Computed values

formula & space group & system & functional & remark & axial hyperfine parameter b of ⁹¹Zr (defined by A∥ = a + 2b) [MHz] \\
\hline
m-ZrO$_2$ & - & C-for-O substitution, charge +3, spin 1/2, on the O site with 3 Zr at a mean 2.09 Å, about C1 symmetry, nucleus: Zr with 6 O at 2.06 to 2.21 Å and 1 C at 2.33 Å, 2.33 Å from the atom with the most spin & PBEsol on HSE06 geometries & the isotropic part lacks core polarization & -10.9 \\
HfZrO4 & Pc & vacancy of O next to a vacancy of O, polar orthorhombic phase, Hf and Zr in alternate (001) planes, charge -1, spin 1/2, on the O site with 2 Hf and 2 Zr at a mean 2.19 Å and the O site with 2 Hf and 2 Zr at a mean 2.19 Å, about C1 symmetry, nucleus: Zr with 6 O at 2.09 to 2.33 Å, 3.44 Å from the atom with the most spin & r2SCAN on HSE06 geometries & hardly checked against measurements for such a metal; this charge is never the stable one; the orbital term is left out, and may be large; the isotropic part lacks core polarization; in a test radical the isotropic part was over 25% off the all-electron value & 1.91 \\